Simulation summary

According to PBEsol, the (112̄0) surface of LiBaInCl₆ (space group P312, no. 149) (film 13.1 angstroms in thickness) has an ionization potential (IP) of 7.20 eV.